DFT-r2SCAN gives Rh2ZnGa2 (space group P4/mbm) a 4p orbital population per Ga atom (occupied states) of 2.3 and a gallium 4p band centre (filled states only, Fermi level at zero) of -4.02 eV.
r2SCAN+rVV10 predicts that RbKZn2Sb2 (space group P-3m1, #164) has a 5s orbital population per Sb atom (occupied states) of 1.8, an occupied Sb 5s band centre relative to the VBM of -9.03 eV, a 5p orbital population per Sb atom (occupied states) of 4.6 and an occupied Sb 5p band centre relative to the VBM of -1.91 eV.
DFT-r2SCAN gives MgAg6Ga8 (space group R-3) a 4d orbital population per Ag atom (occupied states) of 9.8, a silver 4d band centre (filled states only, Fermi level at zero) of -5.29 eV, a 4s orbital population per Ga atom (occupied states) of 1.2, a gallium 4s band centre (filled states only, Fermi level at zero) of -6.34 eV, a 4p orbital population per Ga atom (occupied states) of 2.3 and a gallium 4p band centre (filled states only, Fermi level at zero) of -3.94 eV.
r2SCAN+U predicts that ZnNiAl4O8 (space group R3m) has a 3d orbital population per Zn atom (occupied states) of 9.9, an occupied Zn 3d band centre relative to the VBM of -4.55 eV, a 3d orbital population per Ni atom (occupied states) of 8.1, an occupied Ni 3d band centre relative to the VBM of -3.07 eV, a 3p orbital population per Al atom (occupied states) of 0.7 and an occupied Al 3p band centre relative to the VBM of -4.53 eV.
DFT-r2SCAN predicts that Ge3Sb4O12 (space group I-43d) has a 5p orbital population per Sb atom (occupied states) of 1.4, an occupied Sb 5p band centre relative to the VBM of -3.63 eV, a 2p orbital population per O atom (occupied states) of 5.1 and an occupied O 2p band centre relative to the VBM of -3.12 eV.
DFT-r2SCAN gives SrMg3In4 (space group P4/mmm) a 5s orbital population per In atom (occupied states) of 1.6, an indium 5s band centre (filled states only, Fermi level at zero) of -5.20 eV, a 5p orbital population per In atom (occupied states) of 2.7 and an indium 5p band centre (filled states only, Fermi level at zero) of -2.44 eV.
DFT-r2SCAN gives WFe14Al (space group P4/mmm) a 5d orbital population per W atom (occupied states) of 5.1, a tungsten 5d band centre (filled states only, Fermi level at zero) of -3.35 eV, a 3d orbital population per Fe atom (occupied states) of 6.8, an iron 3d band centre (filled states only, Fermi level at zero) of -2.46 eV, a 3p orbital population per Al atom (occupied states) of 2.8 and an aluminum 3p band centre (filled states only, Fermi level at zero) of -3.66 eV.
DFT-r2SCAN gives Zr5NiPb3 (space group P63/mcm, #193) a 6p orbital population per Pb atom (occupied states) of 3.0 and a lead 6p band centre (filled states only, Fermi level at zero) of -2.53 eV.
DFT-r2SCAN predicts that CuAg5Ga4 (space group C2/m, #12) has a 3d orbital population per Cu atom (occupied states) of 9.7, a copper 3d band centre (filled states only, Fermi level at zero) of -3.43 eV, a 4d orbital population per Ag atom (occupied states) of 9.8, a silver 4d band centre (filled states only, Fermi level at zero) of -4.96 eV, a 4s orbital population per Ga atom (occupied states) of 1.2 and a gallium 4s band centre (filled states only, Fermi level at zero) of -6.45 eV.
r2SCAN+rVV10 predicts that AgSb4 (space group P21/c, #14) has a 4d orbital population per Ag atom (occupied states) of 9.8, a silver 4d band centre (filled states only, Fermi level at zero) of -5.07 eV, a 5s orbital population per Sb atom (occupied states) of 1.8, an antimony 5s band centre (filled states only, Fermi level at zero) of -9.33 eV, a 5p orbital population per Sb atom (occupied states) of 3.3 and an antimony 5p band centre (filled states only, Fermi level at zero) of -3.12 eV.
DFT-r2SCAN gives ScTaPd6 (space group P4/mmm, #123) a 3d orbital population per Sc atom (occupied states) of 1.7, a scandium 3d band centre (filled states only, Fermi level at zero) of -3.52 eV, a 5d orbital population per Ta atom (occupied states) of 3.7, a tantalum 5d band centre (filled states only, Fermi level at zero) of -4.13 eV, a 4d orbital population per Pd atom (occupied states) of 9.3 and a palladium 4d band centre (filled states only, Fermi level at zero) of -4.04 eV.
r2SCAN+rVV10 predicts that C14H12N4O3S (space group P21, #4) has a 2p orbital population per N atom (occupied states) of 3.2, an occupied N 2p band centre relative to the VBM of -5.07 eV, a 3p orbital population per S atom (occupied states) of 2.7 and an occupied S 3p band centre relative to the VBM of -5.12 eV.
r2SCAN+U gives Na2VCl6 (space group P21/c, #14) a 3d orbital population per V atom (occupied states) of 3.3, an occupied V 3d band centre relative to the VBM of -2.57 eV, a 3p orbital population per Cl atom (occupied states) of 5.5 and an occupied Cl 3p band centre relative to the VBM of -1.83 eV.
DFT-r2SCAN gives Ba8IrPdPt2 (space group Cmmm, #65) a 5p orbital population per Ba atom (occupied states) of 6.0, a barium 5p band centre (filled states only, Fermi level at zero) of -13.90 eV, a 5d orbital population per Ir atom (occupied states) of 8.9, an iridium 5d band centre (filled states only, Fermi level at zero) of -1.57 eV, a 4d orbital population per Pd atom (occupied states) of 9.7 and a palladium 4d band centre (filled states only, Fermi level at zero) of -2.61 eV.
DFT-r2SCAN predicts that YbRhF6 (space group Fm-3m, #225) has a 2p orbital population per F atom (occupied states) of 5.6 and an occupied F 2p band centre relative to the VBM of -4.28 eV.
DFT-r2SCAN gives TaRuSb (space group F-43m) a 5d orbital population per Ta atom (occupied states) of 3.8, an occupied Ta 5d band centre relative to the VBM of -2.11 eV, a 4d orbital population per Ru atom (occupied states) of 7.5, an occupied Ru 4d band centre relative to the VBM of -2.45 eV, a 5s orbital population per Sb atom (occupied states) of 1.5 and an occupied Sb 5s band centre relative to the VBM of -10.15 eV.
DFT-r2SCAN gives BaMgSbF7 (space group P21/c, #14) a 5p orbital population per Ba atom (occupied states) of 6.0, an occupied Ba 5p band centre relative to the VBM of -10.07 eV, a 5s orbital population per Sb atom (occupied states) of 1.7, an occupied Sb 5s band centre relative to the VBM of -5.09 eV, a 5p orbital population per Sb atom (occupied states) of 1.1 and an occupied Sb 5p band centre relative to the VBM of -4.27 eV.
DFT-r2SCAN predicts that AgAu10Ga2 (space group Fmmm, #69) has a 4p orbital population per Ga atom (occupied states) of 2.6 and a gallium 4p band centre (filled states only, Fermi level at zero) of -4.52 eV.
r2SCAN+rVV10 predicts that Tl2SbI5 (space group C2/m, #12) has a 5p orbital population per I atom (occupied states) of 5.2 and an occupied I 5p band centre relative to the VBM of -1.85 eV.
r2SCAN+rVV10 gives Cs2Ag2VTe4 (space group C222, #21) a 5s orbital population per Te atom (occupied states) of 1.8, a tellurium 5s band centre (filled states only, Fermi level at zero) of -11.20 eV, a 5p orbital population per Te atom (occupied states) of 4.8 and a tellurium 5p band centre (filled states only, Fermi level at zero) of -2.49 eV.
DFT-r2SCAN predicts that orthorhombic perovskite BiInO3 (space group Pna21, #33) has a 6s orbital population per Bi atom (occupied states) of 1.7, an occupied Bi 6s band centre relative to the VBM of -8.13 eV, a 6p orbital population per Bi atom (occupied states) of 1.3, an occupied Bi 6p band centre relative to the VBM of -3.33 eV, a 5s orbital population per In atom (occupied states) of 0.6 and an occupied In 5s band centre relative to the VBM of -5.15 eV.
DFT-r2SCAN gives Zr2Pt4AlSi3 (space group P-4m2, #115) a 4d orbital population per Zr atom (occupied states) of 3.0, a zirconium 4d band centre (filled states only, Fermi level at zero) of -2.52 eV, a 5d orbital population per Pt atom (occupied states) of 8.9, a platinum 5d band centre (filled states only, Fermi level at zero) of -4.65 eV, a 3p orbital population per Al atom (occupied states) of 2.2 and an aluminum 3p band centre (filled states only, Fermi level at zero) of -4.29 eV.
r2SCAN+rVV10 predicts that 1T-NbS2 (space group P-3m1) has a 4d orbital population per Nb atom (occupied states) of 4.0, a 3p orbital population per S atom (occupied states) of 4.4 and a sulfur 3p band centre (filled states only, Fermi level at zero) of -3.75 eV.
DFT-r2SCAN predicts that BaCu3GaS4 (space group P3221) has a 5p orbital population per Ba atom (occupied states) of 6.0, an occupied Ba 5p band centre relative to the VBM of -12.91 eV, a 3d orbital population per Cu atom (occupied states) of 9.8, an occupied Cu 3d band centre relative to the VBM of -1.90 eV, a 4s orbital population per Ga atom (occupied states) of 1.0 and an occupied Ga 4s band centre relative to the VBM of -8.49 eV.
DFT-r2SCAN gives HfTiMnIr (space group F-43m, #216) a 5d orbital population per Hf atom (occupied states) of 3.1, a hafnium 5d band centre (filled states only, Fermi level at zero) of -3.15 eV, a 3d orbital population per Ti atom (occupied states) of 2.8, a titanium 3d band centre (filled states only, Fermi level at zero) of -2.54 eV, a 3d orbital population per Mn atom (occupied states) of 6.0 and a manganese 3d band centre (filled states only, Fermi level at zero) of -1.49 eV.
DFT-r2SCAN gives Sr2RhPt3In4 (space group P-4m2, #115) a 5p orbital population per In atom (occupied states) of 2.2 and an indium 5p band centre (filled states only, Fermi level at zero) of -3.00 eV.
r2SCAN+rVV10 predicts that C10H17Br2N3 (space group P21) has a 2p orbital population per C atom (occupied states) of 2.8, an occupied C 2p band centre relative to the VBM of -5.33 eV, a 1s orbital population per H atom (occupied states) of 0.6, an occupied H 1s band centre relative to the VBM of -5.99 eV, a 2p orbital population per N atom (occupied states) of 3.6 and an occupied N 2p band centre relative to the VBM of -6.56 eV.
DFT-r2SCAN gives NaCuHfS3 (space group P21/m) a 3d orbital population per Cu atom (occupied states) of 9.7, an occupied Cu 3d band centre relative to the VBM of -2.55 eV, a 5d orbital population per Hf atom (occupied states) of 2.7, a 3p orbital population per S atom (occupied states) of 4.8 and an occupied S 3p band centre relative to the VBM of -3.55 eV.
DFT-r2SCAN gives Mn2NiAl (space group F-43m, #216) a 3d orbital population per Mn atom (occupied states) of 5.6, a manganese 3d band centre (filled states only, Fermi level at zero) of -3.24 eV, a 3d orbital population per Ni atom (occupied states) of 8.9, a nickel 3d band centre (filled states only, Fermi level at zero) of -2.16 eV, a 3p orbital population per Al atom (occupied states) of 2.9 and an aluminum 3p band centre (filled states only, Fermi level at zero) of -3.60 eV.
DFT-r2SCAN predicts that CaAu4Zn (space group Cmcm, #63) has a 5d orbital population per Au atom (occupied states) of 9.8, a gold 5d band centre (filled states only, Fermi level at zero) of -4.51 eV, a 3d orbital population per Zn atom (occupied states) of 10 and a zinc 3d band centre (filled states only, Fermi level at zero) of -7.62 eV.
DFT-r2SCAN predicts that CaAuGe2 (space group Cmcm, #63) has a 5d orbital population per Au atom (occupied states) of 9.6, a gold 5d band centre (filled states only, Fermi level at zero) of -5.52 eV, a 4s orbital population per Ge atom (occupied states) of 1.6, a germanium 4s band centre (filled states only, Fermi level at zero) of -8.80 eV, a 4p orbital population per Ge atom (occupied states) of 3.2 and a germanium 4p band centre (filled states only, Fermi level at zero) of -3.46 eV.
DFT-r2SCAN predicts that YSc2Al (space group Immm, #71) has a 4d orbital population per Y atom (occupied states) of 2.2, an yttrium 4d band centre (filled states only, Fermi level at zero) of -1.32 eV, a 3d orbital population per Sc atom (occupied states) of 1.8, a scandium 3d band centre (filled states only, Fermi level at zero) of -0.92 eV, a 3p orbital population per Al atom (occupied states) of 2.5 and an aluminum 3p band centre (filled states only, Fermi level at zero) of -1.93 eV.